Simulation summary

| crystal | space group | system | method | remark | result | observed |
|---|---|---|---|---|---|---|
| ordered BaAs1.25P1.75 | P1 | - | DFT-PBEsol | - | bulk modulus K 39 GPa | - |
| Heusler Ru2MnGa | - | - | DFT (LDA) | not the ground state | net spin moment 0.54 μB per atom | - |
| Sr2CaAl | P4/mmm | - | HISS+SOC | - | theoretical E_gap 0.00 eV | - |
| TaTi2W3 | P4/mmm | - | MACE-MPA-0 (machine-learned potential) | without LO-TO splitting | maximum zone-center phonon frequency (no LO-TO splitting) 231 cm-1 | - |
| Al2O3 | R3m | +3% (0001) biaxial strain, out-of-plane dimension fixed | DFT-HSE06 | - | theoretical E_gap 5.39 eV | unstrained Al2O3 (phase not stated): band gap = 9.0 eV (bulk) |
| HfTaZnGa | I-4m2 | - | r2SCAN+SOC | - | density of states within about 0.2 eV of the Fermi energy 0.515 states/eV per atom; average band velocity magnitude at E_F 4.952 10⁵ m/s | - |
| Ca2AuCu | P4/mmm | - | DFT-HSE06 | - | formation energy from the elements -0.37 eV/atom | - |
| Na2CdSe2 | P3m1 | - | DFT-PBEsol | - | Debye temperature Θ_D from the average sound velocity 208.8 K | - |